Within MACE-MPA-0 (machine-learned potential), ScIn$_3$O$_6$ in R3 is found to have a G$_{VRH}$ of 64.79 GPa, a Young's modulus (Voigt–Reuss–Hill average) of 170.8 GPa, an elastic modulus C$_{11}$ of 265.6 GPa, an elastic modulus C$_{12}$ of 134.2 GPa, an elastic modulus C$_{13}$ of 103.5 GPa and an elastic modulus C$_{33}$ of 210.2 GPa.

Within DFT (PBE), Al$_3$AsSb$_2$ in P3m1 is found to have a G$_{VRH}$ of 30.56 GPa, a Young's modulus (Voigt–Reuss–Hill average) of 77.02 GPa, an elastic modulus C$_{11}$ of 97.41 GPa, an elastic modulus C$_{12}$ of 35.01 GPa and an elastic modulus C$_{13}$ of 25.39 GPa.

La$_2$AgZnSb$_4$ in P-4m2 was studied in PET-OMAD-S (machine-learned potential), where its G$_{VRH}$ equals 26.67 GPa, its Young's modulus (Voigt–Reuss–Hill average) equals 70.13 GPa, its elastic modulus C$_{11}$ equals 101.9 GPa, its elastic modulus C$_{12}$ equals 53.06 GPa, its elastic modulus C$_{13}$ equals 47.20 GPa and its elastic modulus C$_{33}$ equals 76.70 GPa.

Within PET-OMAD-S (machine-learned potential), In$_4$AlP$_5$ in R3m is found to have a G$_{VRH}$ of 32.55 GPa, a Young's modulus (Voigt–Reuss–Hill average) of 84.32 GPa, an elastic modulus C$_{11}$ of 118.1 GPa, an elastic modulus C$_{12}$ of 46.38 GPa, an elastic modulus C$_{13}$ of 39.93 GPa and an elastic modulus C$_{33}$ of 128.4 GPa.